formula, space group, system, functional, cubic forces at classical thermal displacements percent of harmonic, four phonon percent of heat carrying phonons scattering, tunnelling percent of conductivity
CuMg2V2O8, P21/c, T = 600 K, r2SCAN, 22, 12, 21